Calculated properties

Formula; Symmetry; System; Method; Remark; Result; experimental value
monoclinic CaCoSn2O6; #15; -; PBE+U; -; maximum spin magnetic moment on a single atom 2.730 μ_B; -
SrMnO3; P63/mmc; spins alternating (0001) planes; PBE+U; -; maximum spin magnetic moment on a single atom 2.869 μ_B; SrMnO3 (cubic, Pm-3m): ordered moment = 2.6 μB (for Mn, 77 K)
rhombohedral MnBi2P2I2; #166; -; rev-vdW-DF2; -; maximum spin magnetic moment on a single atom 4.064 μ_B; -
Zr2Fe3Ga; P63/mmc; -; DFT (PBE); -; maximum spin magnetic moment on a single atom 1.620 μ_B; -
monoclinic Rb6Mn2O5; #12; -; r2SCAN meta-GGA; -; maximum spin magnetic moment on a single atom 4.250 μ_B; -
tetragonal Sr2TiMnO6; #123; with the lattice vectors of Ca2TiMnO6; AM05; -; maximum spin magnetic moment on a single atom 2.426 μ_B; -
rhombohedral Ag3Ti3CrO8; #166; -; r2SCAN meta-GGA; -; maximum spin magnetic moment on a single atom 2.830 μ_B; -
monoclinic NaCrO2; #12; pressure: 4 GPa; DFT (PBEsol); -; maximum spin magnetic moment on a single atom 2.659 μ_B; -
trigonal LaCeO3; #156; under biaxial strain of +2.4% in the (0001) plane, other dimensions fixed; DFT (PBEsol); -; "maximum spin magnetic moment on a single atom 0.859 μ_B; ΔE vs. the undeformed cell 16.76 meV atom⁻¹; average of the two in-plane principal stresses (tension taken as positive) 7.269 GPa"; -
tetragonal Mn2TeO6; #136; ε_[110] = -1%, uniaxial; DFT (PBEsol); -; "maximum spin magnetic moment on a single atom 2.902 μ_B; ΔE vs. the undeformed cell 1.198 meV atom⁻¹; uniaxial stress (tension positive) -3.310 GPa"; -
Zn2MnP2O9; I4cm; -; r2SCAN meta-GGA; -; maximum spin magnetic moment on a single atom 2.600 μ_B; -
cubic MnS2; #205; in the ferromagnetic phase; r2SCAN meta-GGA; -; maximum spin magnetic moment on a single atom 1.164 μ_B; MnS2 (pyrite, Pa-3): ordered moment = 5 μB (for Mn)
trigonal CsVMo2O8; #164; shear strain of +4.5% between the [11-20] and [0001] directions; PBEsol+U; -; "maximum spin magnetic moment on a single atom 1.468 μ_B; ΔE vs. the undeformed cell 1.976 meV atom⁻¹; stress in shear 0.754 GPa"; -
triclinic Na4CuPdF8; #2; biaxial ε∥ = -1.6%, (100) plane; DFT (PBEsol); -; "maximum spin magnetic moment on a single atom 0.694 μ_B; ΔE vs. the undeformed cell 1.302 meV atom⁻¹; average of the two in-plane principal stresses (tension taken as positive) -1.009 GPa"; -
orthorhombic SrCrB3O7; #67; -; r2SCAN meta-GGA; -; maximum spin magnetic moment on a single atom 2.890 μ_B; -
orthorhombic KNaNiF4; #42; pressure: 7.5 GPa; DFT-LDA; -; maximum spin magnetic moment on a single atom 1.488 μ_B; -
monoclinic SrMnV2O7; #4; -; r2SCAN meta-GGA; -; maximum spin magnetic moment on a single atom 3.660 μ_B; -
Bi2FeAlO6; C2/m; at 8 GPa; AM05; doubtful; maximum spin magnetic moment on a single atom 2.159 μ_B; -
cubic K2MoAgBr6; #225; -; DFT (PBEsol); -; maximum spin magnetic moment on a single atom 2.398 μ_B; -
MgCoO2; R-3m; at 6 GPa; r2SCAN meta-GGA; -; maximum spin magnetic moment on a single atom 2.560 μ_B; -
CrBr3; -; isolated sheet, in-plane strain: +0.5%, biaxial; optB86b-vdW; -; "maximum spin magnetic moment on a single atom 2.964 μ_B; ΔE vs. the undeformed cell 0.066 meV atom⁻¹; mean normal membrane stress (tension positive) 0.215 N/m"; -
cubic CrFeCoAg; #216; with the lattice vectors of CrFeCoZn; DFT-LDA; doubtful: the cells may be in different spin or electronic states, so their differences needn't come from the stated change; maximum spin magnetic moment on a single atom 2.179 μ_B; -
MnGeO3; R3c; at 2.5 GPa; r2SCAN meta-GGA; not the ground state; maximum spin magnetic moment on a single atom 4.519 μ_B; MnGeO3 (orthorhombic, Pbca) at ambient pressure: ordered moment = 4.27 μB (for Mn, 1.1 K, Mn II site)
MnSe; R-3m; -2% biaxial strain in the (0001) plane; WC; -; maximum spin magnetic moment on a single atom 4.150 μ_B; -
cubic RbMnF3; -; -; RPBE; -; maximum spin magnetic moment on a single atom 4.509 μ_B; -
tetragonal LaMnBiO; #129; pressure: 4 GPa; optB88-vdW+U; -; maximum spin magnetic moment on a single atom 4.310 μ_B; -
Eu2SrPBi; P4/mmm; on the lattice of Ba2SrPBi; WC; -; maximum spin magnetic moment on a single atom 6.845 μ_B; -
MnBiS2Cl; C2/m; -; DFT (PBEsol); -; maximum spin magnetic moment on a single atom 4.252 μ_B; -
monoclinic H4MnO2Br2; #12; -; r2SCAN meta-GGA; not the ground state; maximum spin magnetic moment on a single atom 4.543 μ_B; -
rhombohedral EuCd; #166; -; DFT-LDA; -; maximum spin magnetic moment on a single atom 6.838 μ_B; -
hexagonal WVSe4; #187; -; HSE06 hybrid DFT; -; maximum spin magnetic moment on a single atom 1.159 μ_B; -
Y3Co2Si3; Cmcm; -; DFT (PBE); -; maximum spin magnetic moment on a single atom 0.000 μ_B; -